DFT results

When hexagonal SiC (4H, P6₃mc) containing 7.6×10²⁰ Mn atoms/cm³ in place of 1.56% of the Si atoms (periodic array of neutral dopants, site beside 4 C (quasi-cubic), at the undoped r2SCAN lattice, site symmetry 3m, no spin-orbit coupling) is calculated with LAK on r2SCAN geometries (remark: not checked against measurements; another form is close in energy, and other methods may prefer it), the computed mean energy of the minority-spin Mn d level in the gap (above the valence band edge) is 3.05 eV, the computed bottom of the minority-spin Mn d level in the gap (above the valence band edge) is 2.91 eV, the computed top of the minority-spin Mn d level in the gap (above the valence band edge) is 3.23 eV, the filling of the minority-spin Mn d level in the gap is 0.0 % and the share on Mn of the minority-spin Mn d level in the gap is 75 %.